Computed values

- bare β-Si3N4(10-10), C atom (in CH3; bonded to 3 H, and to Si of the surface; one of 2 alike) of reacted InMe3 (split into CH3In (on N) and 2 × CH3 (on Si)), coverage 0.76 per nm²: HSE06 ΔSCF on r2SCAN+rVV10 geometries (remark: not checked against measurements; other products may be lower) core-level C 1s binding-energy shift (relative to C bonded to 3 H and In in gaseous InMe3) 1.00 eV
- bare (110) surface of NiAl, ordered monolayer of the phosphonic acid C4H11O3P (R-PO(OH)2 → RPO3H* + ½ H2, R = butyl), 4.33 molecules per nm², 1 per cell: rev-vdW-DF2 (remark: this kind of calculation missed its lab check) monolayer thickness (from the uncoated surface's top atom to the molecules', not counting H) 7.4 Å
- a-InGaZnO4 (cooling rate 270 K/ps), O atom (neighbours Ga at 1.82 Å (which has 4 O), Ga at 1.86 Å (4 O), Zn at 1.98 Å (5 O); 3.28 Å from the defect) at an O vacancy (charge 0; the missing O was bonded to 2 In and 2 Zn; nearest metals In at 1.4 Å, Zn at 2.0 Å, Zn at 2.0 Å, Zn at 3.3 Å and Ga at 3.3 Å), 1 eV broadening, energy scale calibrated to ZnO's measured peak: r2SCAN with a full core hole (remark: such values missed their lab check; a learned potential made the glass; the structure isn't a minimum in HSE06; includes a lasting rearrangement of the glass) onset of the O K-edge absorption (where the cross-section reaches 0.25 Mb) 532.74 eV, centroid of the O K-edge absorption (over 528 to 548 eV) 538.86 eV, peak energy of the O K-edge absorption (the only peak) 535.1 eV
- interstitial H near the interface of HfO2/SiO2 on Si0.75Ge0.25(001) strained to Si, 0.1 Å into the Si0.75Ge0.25 from interface 1, the upper (001) face of Si0.75Ge0.25 against SiO2, bonded to 1 Ge + 1 Si at charge +1, bonded to 1 Si at charge -1: HSE06 (remark: one site in one model) net spin moment (charge state -1) 0.00 μB, length of the H atom's shortest bond, to Si (charge state -1) 1.545 Å, intrinsic atomic orbital (IAO) charge of the H atom (charge state -1) -0.22 e
- α-quartz SiO2(0001) with 9.7 geminal silanols per nm², one impact of a neutral 25 eV Ar atom, incident along the normal, on a line that passes 1.53 Å from O at the top and 1.77 Å from H 0.1 Å below the top, slab at 0 K, at the moment of the greatest force on the projectile: PBEsol on r2SCAN geometries (remark: not checked against measurements; one trajectory, not a mean) potential energy (relative to the slab at rest and the projectile far away) 9.62 eV
- aqueous species WOCl(OH)3(H2O)⁻, octahedral, doublet: B3LYP-D4/C-PCM with 12 explicit outer waters mean bond length from W to Cl 2.502 Å, mean bond length from W to oxo 1.735 Å, mean bond length from W to hydroxide 1.991 Å, mean bond length from W to water 2.360 Å, number of hydrogen bonds donated to the outer waters 4, number of hydrogen bonds accepted from the outer waters 8
- HfO2 (polar orthorhombic, No. 29) doped with Sc and Mo on 12.5% and 6.25% of the cation sites respectively, stress-free, one quasi-random Hf26Sc4Mo2O64 cell, single domain, axis 1 the long one and 3 along the polarization as counted from fluorite: HSE06 (remark: not checked against measurements) piezoelectric constant d33 -2.6 pm/V, piezoelectric constant d31 -9.8 pm/V, piezoelectric constant d32 -1.6 pm/V, piezoelectric constant d15 -8.7 pm/V, piezoelectric constant d24 4.6 pm/V, piezoelectric constant d33,f of a clamped film (along c) -4.71 pm/V
- unsupported (11-20) film of hexagonal (P-3m1) La2O3, 9 cation layers thick, indexed on a 3.9 × 3.9 × 6.1 Å cell, bare: PBEsol on r2SCAN+rVV10 geometries (remark: not checked against measurements) surface energy (mean of both faces) 1.07 J/m², energy relative to the bulk hexagonal (P-3m1) phase 307.7 meV per cation, magnitude of the difference between its faces' vacuum levels 0.00 eV